DFT results

1. MgCdZn4S6 (P3m1), neutral S vacancy (site 3 of 6), 36-atom cell, from the pure elements: PET-MAD-S 1.6+D3(BJ) (machine-learned potential) formation energy 4.28 eV
2. Mo3S6Se2V (Imm2, orthorhombic), Te_{Se} defect, on 1 of 4 sublattice sites: DFT-LDA (remark: doubtful) density of states within about 0.4 eV of the Fermi level 0.350 states/eV per atom
3. CoGaZr2 (110) (P21/m, monoclinic), 9.1 Å thick film: r2SCAN+rVV10 density of states within about 0.2 eV of the Fermi level 0.924 states/eV per atom
4. AlAu2Ti5 (I4/mmm, tetragonal), Al_{Ti}^× defect (next to 2 Al, 4 Au and 6 Ti), periodic cell with 32 atoms: HSE density of states within about 0.4 eV of the Fermi level 0.633 states/eV per atom
5. CdHg2Te6Zn3 (Cm, monoclinic), V_{Zn}^× defect (site 1 of 3), 36-atom supercell, referenced to the pure elements: PET-OMAD-S+D3(BJ) (machine-learned potential) formation energy 1.67 eV
6. Y2C3N6 (P-1), Cr substituting for Y, 1 in 6: r²SCAN substitution energy 5.48 eV
7. Co12P7Y2 (P-6, hexagonal), Ta_{Y} defect (15-fold site), on 1 of 4 sublattice sites: r²SCAN (remark: doubtful: the cells may differ in a second way, such as a distortion that only some of them made, so their differences needn't come from the stated change) lattice constant a 8.885 Å, lattice constant c 3.579 Å, change in volume per atom -1.882 %
8. CsH6KSi (F-43m, cubic), Sb_{Si} defect, on 1 of 8 sublattice sites: HISS calculated widest gap near the Fermi level 2.699 eV, largest spin moment on one atom 0.070 μB
9. HfTiN2 (I41/amd), (001) surface, 6.5 Å film: DFT-LDA surface energy 1.88 J/m2
10. Al4CoIrNi2 (100) (I4mm, tetragonal), 10.0 Å thick film: GGA-PBEsol surface energy 1.97 J/m2
11. Ca2MnO4 (Cmce, orthorhombic), V_{Mn}^× defect, periodic cell with 28 atoms: GGA-PBEsol (remark: not the ground state) net spin moment of the cell 5 μB, largest spin moment on one atom 2.079 μB
12. SrRhZn (P4/nmm), (100) surface, 6.7 Å film: AM05 work function 2.39 eV
13. GaIn2P2Sb (Imm2, orthorhombic), Si_{Ga} defect, on 1 of 5 sublattice sites: SG4 (remark: doubtful: it includes the strain energy of another functional's geometry) substitution energy 1.13 eV
14. LiCeCu2P2 (P-3m1): GGA-PBEsol net magnetic moment 0.12 μB/atom
15. ClFe2H3O3 (R-3m, rhombohedral), Cu_{Fe} defect (4-fold site), on 1 of 8 sublattice sites: HISS (remark: doubtful) calculated widest gap near the Fermi level 2.359 eV
16. Mo2V3W3 (010) (Immm, orthorhombic), 6.5 Å thick film: HSE calculated band gap 0.00 eV